DFT results

We ran DFT (LDA) on ZrGe2O6 in P-31m and found that its calculated band-gap energy is 3.24 eV. We ran DFT-PBEsol on Rb6OTe2 in P-3m1 and found that its minimum optical phonon frequency ω_min at the Γ point (imaginary modes negative) is 22.59 cm-1, its orientationally averaged electronic relative permittivity εr,∞ is 4.227 and its n_avg (long-wavelength limit, mean over directions) is 2.056. We ran MACE-MPA-0 (machine-learned potential) on Cd5SnS5Te in P3m1 and found that its ΔEf is -0.40 eV/atom. When ordered Sn0.125Si0.875 in R3m (-1% equibiaxial strain in (0001)) is calculated with DFT-r2SCAN, the lattice strain perpendicular to the (0001) planes is 0.426 %.